First-principles data

When the (110) surface of Ir3PtAl4 (P4/mmm) (10.3 Å film) is calculated with MS-PBEl (remark: doubtful: it includes the strain energy of another functional's geometry), the surface energy is 2.24 J/m2. We ran AM05 on the (112̄0) YNi₂Ga surface (R3̄m) (d_slab = 12.3 Å) (remark: doubtful: it includes the strain energy of another functional's geometry) and found that its surface energy is 1.82 J/m2. When the (001) Ti₂Au surface (I4/mmm) (d_slab = 22.3 Å) is calculated with vdW-DF-cx, the surface energy is 3.02 J/m2. When the (112̄0) CdHg₂ZnS₄ surface (P3m1) (d_slab = 6.1 Å) is calculated with MACE-MPA-0 (machine-learned potential), the surface energy is 0.23 J/m2. When the (110) Ru₃RhAl₄ surface (P4/mmm) (d_slab = 6.3 Å) is calculated with MACE-MPA-0 (machine-learned potential), the surface energy is 2.23 J/m2. When the (100) copper bismuth oxide surface (I4/mmm) (d_slab = 5.9 Å) is calculated with SevenNet-0 (machine-learned potential), the surface energy is 0.67 J/m2. When the (001) rubidium surface (I4/mmm) (d_slab = 10.7 Å) is calculated with MS1 (remark: doubtful: it includes the strain energy of another functional's geometry), the surface energy is 0.09 J/m2. When the (100) surface of In3Ga2PSb4 (Imm2) (8.8 Å film) is calculated with WC (remark: doubtful: it includes the strain energy of another functional's geometry), the surface energy is 0.46 J/m2. When the (100) PdAg₅ surface (Cmmm) (d_slab = 6.1 Å) is calculated with EAM (force field), the surface energy is 1.06 J/m2. We ran DFT-HSE06 on the (110) surface of Sc4HfRu (P4/mmm) (9.0 Å film) (remark: doubtful: it includes the strain energy of another functional's geometry) and found that its surface energy is 1.53 J/m2. We ran MACE-MPA-0 (machine-learned potential) on the (112̄0) BaLaNO surface (R3m) (d_slab = 5.7 Å) and found that its surface energy is 0.94 J/m2. We ran PET-MAD-S 1.6 (machine-learned potential) on the (100) CdZn₂S₃ surface (Imm2) (d_slab = 5.8 Å) and found that its surface energy is 0.53 J/m2.